DFT results

bare amorphous Al2O3, Zn atom (bonded to 2 C, and to O and Al of the surface) of intact adsorbed ZnEt2, coverage 0.90 per nm² by HSE06 ΔSCF on r²SCAN+rVV10 geometries (remark: its lab check passed, but had no case like this; one small patch, and a learned potential made the glass; its calibration, in a metal, may not carry over; at best metastable, as a reacted form is lower; a bond of the surface opens) => BE(Zn 2p3/2) relative to E$_{vac}$ of the surface prior to adsorption (single-line experimental calibration) 1027.55 eV
bare wurtzite ZnO(10-10), surface Zn atom (bonded to 3 O, and to O of the adsorbate; level with the adsorbate-free surface's top heavy atom; one of 4 alike) beside the adsorbed product of the step Ti(OiPr)4 → Ti(OiPr)3* + OiPr*, coverage 0.75 per nm² by r²SCAN ΔSCF on r²SCAN+rVV10 geometries (remark: its lab check passed, but had no case like this; its calibration, in a metal, may not carry over; the product may have lower forms) => BE(Zn 2p3/2) relative to E$_{vac}$ of the surface prior to adsorption (single-line experimental calibration) 1026.28 eV
fluorinated monoclinic HfO$_{2}$($\bar{1}$11) with a surface F density of 18.3 × 10¹⁴ cm⁻², Zn atom (bonded to 2 C) of intact adsorbed ZnEt2, at a coverage of 0.76/nm² by HSE06 ΔSCF on r²SCAN+rVV10 geometries (remark: its lab check passed, but had no case like this; the surface is metastable, as it has a lower form; its calibration, in a metal, may not carry over; a bond of the surface opens) => BE(Zn 2p3/2) relative to E$_{vac}$ of the surface prior to adsorption (single-line experimental calibration) 1028.11 eV
zinc-blende ZnS(110) with one H$_{2}$S per outermost Zn, two thirds intact and one third as SH + H, surface Zn atom (bonded to 3 S, and to O of the adsorbate; 2.2 Å below the adsorbate-free surface's top heavy atom) beside reacted O3 (split into HO2 (with H from the slab, on S) and HOS (with SH from the slab, on Zn)), at a coverage of 0.82/nm² by r²SCAN ΔSCF on r²SCAN+rVV10 geometries (remark: its lab check passed, but had no case like this; the surface is metastable, as it has a lower form; its calibration, in a metal, may not carry over; other products may be lower) => BE(Zn 2p3/2) relative to E$_{vac}$ of the surface prior to adsorption (single-line experimental calibration) 1026.95 eV